Computed values

Q: What does GGA-PBE give for ordered SnS0.5Se0.5 (space group R-3m) (-3% biaxial strain parallel to (10-10), zero out-of-plane strain)?
A: The lowest ω_opt(Γ) (< 0 if imaginary) is 33.33 cm-1.

Task: estimate the r²SCAN result for MoPb2 (space group P6_222).
Answer: VRH shear modulus G 43.95 GPa, Young's modulus (Voigt–Reuss–Hill average) 114.9 GPa, c11 137.4 GPa, c12 61.29 GPa, c13 77.81 GPa and c33 213.3 GPa

Task: estimate the optB88-vdW result for hexagonal nickel monotelluride.
Answer: D(E) averaged from about 0.2 eV below to about 0.2 eV above EF 0.641 states/eV per atom and average vF 4.733 10⁵ m/s

Task: estimate the r²SCAN result for tetragonal dimagnesium titanate (-4.5% biaxial strain parallel to (001), zero out-of-plane strain).
Answer: electron effective mass m* 2.16 m₀